{"formula": "pristine TiN(100) compared to amorphous Si3N4 bearing NH2 (4.3 nm⁻²) and NH (4.3 nm⁻²)", "case": "initial uptake of bis(ethylcyclopentadienyl)ruthenium after the inhibitor HCOOH (100 Pa; a full layer wherever it stays), precursor pressure of 10 Pa", "xc": "transition-state theory on optB88-vdW//r²SCAN+rVV10 (no better than guessing on published processes)", "remark": "r2SCAN+rVV10 missed its lab check on sticking probabilities; first steps on ideal surfaces, not a film's selectivity; one patch of a glass that a learned potential made; the slab has a lower form; this approach missed its lab check on selectivity; uptake on TiN(100) may be too low", "orders of magnitude in uptake-rate ratio, TiN(100) over Si3N4, at 250 °C": -13.3, "orders of magnitude in uptake-rate ratio, TiN(100) over Si3N4, at 350 °C": -11.1}